First-principles data

tetragonal Ca2GaTaO6 (space group I4/m)
functional: HSE06@PBE
theoretical VBM–CBM gap: 6.19 eV

Hf2ZrVTe8 (space group P-3m1)
functional: HSE06
theoretical VBM–CBM gap: 0.00 eV